When K2LiEuCl6 (potassium lithium europium chloride) [No. 225] is calculated with r²SCAN+rVV10, the number of electrons in occupied 3p states per K atom is 6.0, the mean energy of the filled potassium 3p states measured from the valence band edge is -11.97 eV, the number of electrons in occupied 5d states per Eu atom is 1.9, the number of electrons in occupied 4f states per Eu atom is 6.3, the mean energy of the filled europium 4f states measured from the valence band edge is -0.99 eV and the number of electrons in occupied 3p states per Cl atom is 5.6.
We ran r²SCAN on Ca3Au2Si4 (calcium gold silicide) [No. 12] and found that its Fermi-level DOS including spin-orbit effects is 0.36 per eV per atom.